DFT results

formula, symmetry, functional, result
ordered Mg0.5Zn0.5O, Pna2_1, r²SCAN, mean phonon frequency (Mg) 359 cm-1; mean phonon frequency (Zn) 186 cm-1; mean phonon frequency (O) 451 cm-1
O4Y2, C2/m, r²SCAN, mean phonon frequency (Y) 198 cm-1; mean phonon frequency (O) 418 cm-1
N3Y2Zr2, C2/m, r²SCAN, mean phonon frequency (Y) 183 cm-1; mean phonon frequency (Zr) 191 cm-1; mean phonon frequency (N) 432 cm-1
HgC4N2H4Cl2, C2/m, r2SCAN+rVV10, mean phonon frequency (Hg) 69 cm-1; mean phonon frequency (C) 849 cm-1; mean phonon frequency (N) 708 cm-1; mean phonon frequency (H) 1674 cm-1; mean phonon frequency (Cl) 140 cm-1